DFT results

With DFT-LDA, we obtain for orthorhombic HgAg<sub>2</sub>GeS<sub>2</sub>Te<sub>2</sub>(110) surface (Fmm2, No. 42) (t<sub>film</sub> = 12.0 Å) an electron affinity of 4.53 eV.
With HLE17, we obtain for MnN4H8Cl2 (C2/m) a largest spin moment on one atom of 4.638 μB.
Calculations on orthorhombic Pt<sub>3</sub>Ti<sub>3</sub>Ge<sub>2</sub>Si(100) surface (Imm2, No. 44) (t<sub>film</sub> = 8.3 Å) with HSE06 hybrid DFT yield an ionization energy of 4.40 eV.
With DFT (PBEsol), we obtain for Ta on the Y site in hexagonal Ir<sub>3</sub>NbY<sub>2</sub> (P6<sub>3</sub>/mmc, No. 194) (1 of 12 replaced) a density of states within about 0.4 eV of the Fermi level of 0.707 states/eV per atom.